Q: What does hybrid DFT (HSE06) give for Sb on the In site in InAl3P4 in P-43m (atomically ordered alloy)?
A: The Sb–P nearest-neighbour bond length for charge -1 is 2.57 angstrom and the Δr(Sb) from the lattice site, q = -1 is 0.87 angstrom.